Calculated properties

crystal; space group; system; method; result
NaKCsAs; #164; -; MACE-MPA-0 (machine-learned potential); "modulus of rigidity (Hill average) 6.35 GPa; modulus of elasticity (Hill average) 15.59 GPa; single-crystal elastic constant C11 26.58 GPa; single-crystal elastic constant C12 9.70 GPa; single-crystal elastic constant C13 5.16 GPa; single-crystal elastic constant C33 8.39 GPa"
Cr3Si; #223; -1.2% isotropic strain within the (110) plane; r2SCAN meta-GGA; lowest Γ-point phonon frequency excluding acoustic modes (imaginary reported as negative) 224.2 cm-1